| Compound | Space group | System | Functional | Remark | Result |
|---|---|---|---|---|---|
| reaction Ni(EtCp)2(g) + SiH4(g) → NiSi(s) + 2 cyclo[C(CHCH3)CHCHCHCH](g) + 3 H2(g) | - | - | optB88-vdW//rev-vdW-DF2 | this method missed its lab check, putting depositions too far uphill | electronic energy of reaction 0.34 eV; reaction free energy ΔG(T = 200 °C, pi = 1 bar for each gas) -1.87 eV; reaction free energy ΔG(T = 300 °C, pi = 1 bar for each gas) -2.25 eV; reaction free energy ΔG(T = 400 °C, pi = 1 bar for each gas) -2.65 eV |
| β-Ga2O3 | C2/m | Al on Ga's site next to Fe on Ga's site, charge 0, spin 5/2, on the Ga site with 6 O at a mean 2.00 Å and the Ga site with 6 O at a mean 2.00 Å, about C1 symmetry, nucleus: O with 2 Ga at 1.83 Å and 1 Fe at 1.96 Å, 1.96 Å from the atom with the most spin | HSE06 | - | ¹⁷O hyperfine coupling (Axx + Ayy + Azz)/3 -15.8 MHz; uniaxial hyperfine constant b of the oxygen-17 nucleus (A∥ = a + 2b) -1.95 MHz; quadrupolar coupling constant χ of oxygen-17 5.83 MHz; asymmetry parameter of the electric-field-gradient (EFG) tensor 0.19; spin-up minus spin-down electron count in the atom's Voronoi cell 0.110 electrons; Ns↑ − Ns↓ in the atom's PAW sphere 0.009 electrons |
| the reaction Co(CO)3(NO)* → Co(CO)2(NO)* + CO* on Si-terminated CoSi2(111) precovered with 2.7 N(CH3)2 per nm² | - | 1.12 nm² cell | harmonic transition-state theory on RPBE//rev-vdW-DF2 | any barrier to entering the layer is left out; DFT didn't follow the whole path; may be too fast, as any rise to the separated fragments isn't counted | log10(reaction probability per collision from the gas) at 300 °C, site blocking by the layer ignored -23.4 |
| AlN(10-10) fully covered with Al-NH2 and N-H groups (one NH2 per top Al, one H per top N) | - | Cl atom (in Cl3Si; bonded to Si; Cl-Si 2.09 Å; one of 2 alike) of the adsorbed product of the step N-H* + SiCl4 → N-SiCl3* + HCl, coverage 1.08 per nm² | r2SCAN+rVV10 | the product may have lower forms | Δz above the uppermost heavy atom of the adsorbate-free surface 2.7 Å |